Computed values

Calculations on H interstitial at a threading edge dislocation in GaN in #186 (Burgers vector 1/3⟨11-20⟩, line along [0001], glide plane (1-100), core structure: 5/7 ring, one defect per 10.4 Å of line) with DFT (r2SCAN) yield a nearest-neighbour distance of H in the bulk, charge state +1 of 1.01 Å and a Löwdin charge of H in the bulk, charge state +1 of 0.24 e. With RPBE, we obtain for H in an interstitial site at an edge ⟨a⟩ dislocation on the basal plane of Co in #194 (Burgers vector 1/3⟨11-20⟩, line along ⟨1-100⟩, glide plane (0001), one defect per 8.7 Å of line) a H nearest-neighbour distance in bulk of 1.81 Å, a Löwdin partial charge of H in bulk material of -0.26 e and a local magnetic moment of H in the bulk host (Hirshfeld partitioning) of 0.01 μ_B. With DFT (PBEsol), we obtain for H in an interstitial site at an edge ⟨a⟩ dislocation on the basal plane of Ru in #194 (Burgers vector 1/3⟨11-20⟩, line along ⟨1-100⟩, glide plane (0001), one defect per 9.3 Å of line) a H nearest-neighbour distance in bulk of 1.92 Å and a Löwdin partial charge of H in bulk material of -0.12 e. Calculations on hydrogen interstitial at the As-core 30-degree Shockley partial in AsGa in #216 (Burgers vector 1/6⟨112⟩, line along ⟨110⟩, glide plane (111), core structure: glide set, with its core atoms paired along the line, one defect per 16.0 Å of line) with DFT (r2SCAN) yield a nearest-neighbour distance of H in the bulk, charge state +1 of 1.54 Å and a Löwdin charge of H in the bulk, charge state +1 of -0.03 e. With RPBE, we obtain for interstitial hydrogen atom at the 1/2⟨110⟩ edge dislocation in Ni in #225 (Burgers vector 1/2⟨110⟩, line along ⟨112⟩, glide plane (111), one defect per 8.7 Å of line) a H nearest-neighbour distance in bulk of 1.81 Å, a Löwdin partial charge of H in bulk material of -0.26 e and a local magnetic moment of H in the bulk host (Hirshfeld partitioning) of 0.01 μ_B.